Simulation summary

crystal & space group & case & functional & remark & result \\
\hline
Ti3Pt2C2(0001) surface & No. 166 & - & RPBE & on (0001), next to Pt & barrier to splitting gaseous H2O in RPBE 1.54 eV; transition-state energy for splitting H2O in RPBE 1.54 eV \\
YCo2Si2(001) surface & No. 139 & NM calculation & DFT-r2SCAN & - & work function 2.71 eV \\
Sc2P3N7 & P-421m & (102) surface & DFT-r2SCAN & - & surface energy 1.87 J/m² \\
Sn5O6 & P2/c & - & DFT-HSE06 & - & theoretical least direct gap 1.17 eV \\
Mg2Hf5O12 & No. 2 & - & DFT-r2SCAN & - & bulk modulus 181 GPa \\
Ca3Y2S6 & No. 12 & - & DFT-r2SCAN & - & density 3.03 g/cm³; energy above competing phases 15 meV/atom; cohesive energy 5.35 eV/atom \\
GdCu8Cd3GaGe3Te4Se12 & No. 8 & - & r2SCAN+rVV10 & - & volume 24.1 Å³ per atom \\
Ag4PbMg2SnS8 & P-4 & (101) surface & r2SCAN+rVV10 & - & surface energy 0.54 J/m² \\
Rh2Au2Hg2Cd3 & Cmmm & (010) surface & RPBE & on (010), nearest to Hg & barrier to splitting gaseous O2 in RPBE 1.25 eV; transition-state energy for splitting O2 in RPBE 1.25 eV \\
BiSbTe & No. 62 & neutral Te vacancy (V_Te) & r2SCAN+rVV10 & - & change of the net moment by a vacancy 0.00 μB \\
NiPtSi2 & No. 31 & - & DFT-r2SCAN & - & bulk modulus 183 GPa \\
Dy15SbO24(11-20) surface & No. 146 & - & DFT-r2SCAN & - & surface energy 1.14 J/m² \\